Calculated properties

When Au6Ag9KRb2 (Cmmm) is calculated with r2SCAN meta-GGA, the plasma energy in r2SCAN is 4.63 eV, the resistivity at 300 K of a square wire 8 nm wide in r2SCAN is 27.5 μΩ cm, the phonon-limited resistivity at 77 K by Ziman's formula in r2SCAN is 3.35 μΩ cm, the Drude lifetime of the electrons at 300 K in r2SCAN is 15.4 fs, the rise of the phonon-limited resistivity with temperature at 300 K in r2SCAN is 0.340 % per K and the ratio of the highest to the lowest resistivity by direction is 1.98.

When InZnAc (P6_3mc) (spin-orbit: if heavy) is calculated with the bands' velocities (r2SCAN, with PBEsol's spin-orbit correction), the plasma energy in r2SCAN is 1.63 eV.

We ran r2SCAN meta-GGA on ErSrS2 (R-3m) and found that its plasma energy in r2SCAN is 4.69 eV, its resistivity at 300 K of a square wire 8 nm wide in r2SCAN is 39.7 μΩ cm, its phonon-limited resistivity at 77 K by Ziman's formula in r2SCAN is 3.32 μΩ cm, its Drude lifetime of the electrons at 300 K in r2SCAN is 10.9 fs, its rise of the phonon-limited resistivity with temperature at 300 K in r2SCAN is 0.364 % per K and its ratio of the highest to the lowest resistivity by direction in r2SCAN is 1.24.

We ran r2SCAN meta-GGA on AgIr2HfMg2 (P-3m1) and found that its plasma energy in r2SCAN is 3.98 eV, its resistivity at 300 K of a square wire 8 nm wide in r2SCAN is 39.9 μΩ cm, its phonon-limited resistivity at 77 K by Ziman's formula in r2SCAN is 3.28 μΩ cm, its Drude lifetime of the electrons at 300 K in r2SCAN is 17.0 fs, its rise of the phonon-limited resistivity with temperature at 300 K in r2SCAN is 0.356 % per K and its ratio of the highest to the lowest resistivity by direction in r2SCAN is 1.05.

When Ga2Ta3 (P4/mbm) (spin-orbit: if heavy) is calculated with the bands' velocities (r2SCAN, with PBEsol's spin-orbit correction), the plasma energy in r2SCAN is 3.66 eV.

We ran the bands' velocities (r2SCAN, with PBEsol's spin-orbit correction) on TaScC2 (R-3m) (spin-orbit: if heavy) and found that its plasma energy in r2SCAN is 3.55 eV.

We ran the bands' velocities (r2SCAN, with PBEsol's spin-orbit correction) on Au2Pd7Sc3 (Cmmm) (spin-orbit: if heavy) and found that its plasma energy in r2SCAN is 3.59 eV.

We ran the bands' velocities (r2SCAN, with PBEsol's spin-orbit correction) on GaHf2C (P6_3/mmc) (spin-orbit: if heavy) and found that its plasma energy in r2SCAN is 4.18 eV.

We ran r2SCAN meta-GGA on Al5Cu4Ni (C2/m) and found that its plasma energy in r2SCAN is 6.61 eV, its resistivity at 300 K of a square wire 8 nm wide in r2SCAN is 15.4 μΩ cm, its phonon-limited resistivity at 77 K by Ziman's formula in r2SCAN is 0.66 μΩ cm, its Drude lifetime of the electrons at 300 K in r2SCAN is 20.4 fs, its rise of the phonon-limited resistivity with temperature at 300 K in r2SCAN is 0.384 % per K and its ratio of the highest to the lowest resistivity by direction in r2SCAN is 1.64.

When Re2Nb3N4 (P6_3/mmc) (spin-orbit: if heavy) is calculated with the bands' velocities (r2SCAN, with PBEsol's spin-orbit correction), the plasma energy in r2SCAN is 2.91 eV.

We ran the bands' velocities (r2SCAN, with PBEsol's spin-orbit correction) on GaTh4LaAs4 (I4/m) (spin-orbit: if heavy) and found that its plasma energy in r2SCAN is 3.09 eV.